DFT results

a-SiO2 with an OH site density of 4.1 sites/nm², reaction O-[C4H12NSi]* + MoF6 → O-MoF5* + [C4H12NSi]F at a full inhibitor layer of bis(dimethylamino)dimethylsilane (bound by SiMe2(NMe2)2 + H* → SiC4H12N* + C2H7N; 2.1 per nm²), surface cell area 1.45 nm² by r²SCAN+rVV10 (remark: one patch of a glass that a learned potential made; the slab has a lower form) -> qB(reacting O, TS) from Bader charge analysis -1.47 e, qB(reacting Si, TS) from Bader charge analysis 3.07 e, qB(reacting Mo, TS) from Bader charge analysis 2.98 e, qB(reacting F, TS) from Bader charge analysis -0.80 e